First-principles data

We ran r2SCAN meta-GGA on SrB₂O₄ in Pbcn, orthorhombic and found that its G-modulus is 39 GPa and its tensile modulus is 100 GPa. When the (100) surface of K₃In₄Bi₄ in Immm, orthorhombic is calculated with r2SCAN+rVV10, the work function φ is 3.1 eV. When Ag₃TaS₄ in P4̄3m, cubic is calculated with HSE06 hybrid DFT, the calculated direct band gap is 3.38 eV, the calculated E_gap with SO coupling is 2.66 eV, the crystal density is 4.51 g/cm3 and the energy relative to competing phases is -63 meV atom⁻¹. When Dy₃Ni₆Ga₂ in Im3̄m, cubic is calculated with r2SCAN+rVV10, for the best-conducting or the mean polarisation (remark: above a zero of ε1 at 0.30 eV that is too damped to count), the ħω_p of the lowest plasmon (most conductive polarisation or polarisation average) is 14.69 eV.